First-principles data

According to r2SCAN-D4//ωB97X-D3(BJ), ICl⁺ formation from gas-phase ICl2 (e⁻ + ICl2 → ICl⁺ + Cl + 2e⁻) (remark: not checked against measurements) has a reaction threshold energy from thermochemistry at 0 K of 11.12 eV. According to optB88-vdW//rev-vdW-DF2, *CH3C(C)N → *CH2C(C)N + *H on Al3Ta(110) (Al-terminated) (remark: the same calculation in rev-vdW-DF2 missed its lab check) has an ETS − EIS, with the adsorbed reactant as initial state of 1.46 eV. According to r²SCAN, a lanthanum-for-magnesium substitution in MgO (defect charge of +1) has a La displacement from the ideal lattice site of 0.00 Å. At the transition-state theory on optB88-vdW//r2SCAN+rVV10 level, HfCl4 adsorbed on a full inhibitor layer of bis(dimethylamino)dimethylsilane (bound by SiMe2(NMe2)2 → SiC4H12N* + C2H6N*; 1.3 per nm²) on bare TiSi2 (C54) (001) (1.57 nm² supercell, gas pressure 10 Pa) (remark: not checked against measurements; it binds more strongly between the inhibitors; the slab has a lower form; with estimated vibrations) shows a log10 of the equilibrium fractional coverage of the molecular (non-dissociated) precursor state at 250 °C, ignoring its reactions of -9.9. According to scalar-relativistic r2SCAN, the isolated neutral Mo–Hg diatomic system (lowest electronic state found, positive when Hg carries the partial positive charge) has a dipole moment with the atoms 0.4 Å apart of -4.54 D, a dipole moment with the atoms 0.45 Å apart of -1.18 D, a dipole moment with the atoms 0.5 Å apart of -3.43 D, a dipole moment with the atoms 0.6 Å apart of -6.06 D, a dipole moment with the atoms 0.7 Å apart of -5.29 D and a dipole moment with the atoms 0.8 Å apart of -4.66 D. According to r2SCAN ΔSCF, an O atom (neighbours Zn at 1.96 Å (which has 4 O), Zn at 1.97 Å (3 O), Ga at 2.11 Å (5 O), In at 2.19 Å (6 O); 3.38 Å from the defect) at an O vacancy holding one H (charge -1; as H on metal; the missing O was bonded to 1 In, 1 Ga and 2 Zn; nearest metals Ga at 1.9 Å, Zn at 2.1 Å, In at 2.3 Å, Ga at 2.4 Å and Zn at 2.5 Å) in amorphous InGaZnO4 quenched at 270 K/ps (remark: not checked against measurements; a learned potential made the glass; metals trap two of the electrons, and in HSE06 such forms are almost never as stable as charge +1; without the cell's charged background, about 0.2 eV higher per unit of positive charge) has an O 1s BE shift vs. mean O BE of the defect-free film of 0.03 eV. At the B3LYP-D4/C-PCM level, the transition state in the aqueous cleavage of the Si-Si bond of SiH2(SiH3)-SiH3 (a cluster model of silicon) by H3PO4 (3 further explicit waters, etchant at 1 mol/L, direct path with no adduct; at this point: Si-O forms, Si-Si breaks and 2 H transfers) shows a Si(central)–Si(leaving) bond length of 3.370 Å, a magnitude of the imaginary frequency ν‡ of 212 1/cm, an interatomic distance r(Si-O) for the developing bond of 1.732 Å and an angle between the incoming and leaving groups at the reaction center of 178 °. According to LAK on r2SCAN geometries, an O atom (bonded to 2 Ga and 1 Zn; 3.16 Å from the defect) at interstitial H (charge -1; as H on metal; nearest metals Ga at 1.6 Å, Zn at 2.6 Å, Zn at 2.9 Å, Zn at 3.0 Å and Zn at 3.0 Å) in amorphous In-Ga-Zn-O (In:Ga:Zn = 1:1:4) (remark: such values missed their lab check; a learned potential made the glass; usually not the lowest form at this charge) has an electric quadrupole coupling constant C_Q of the O-17 nucleus of 5.22 MHz.